According to DFT (PBE), the (100) surface of IrTiO4 (Cmmm, No. 65) (d_slab = 12.8 Å) has an electronic DOS in a window of about ±0.2 eV centered on the Fermi energy of 0.475 states/eV per atom.
At the DFT (PBEsol) level, tantalum substituting for tungsten (TaW) (site 1 of 2) in ordered W0.75Mo0.25Si2 (P2/m, No. 10) (site fraction 1/6) shows a unit-cell parameter a of 4.538 Å, a b lattice parameter of 4.536 Å, a lattice parameter c of 7.856 Å, a doped-site bond distance d_avg, averaged over the 10 nearest neighbours of 2.627 Å and a volumetric strain based on volume per atom of 0.884 %.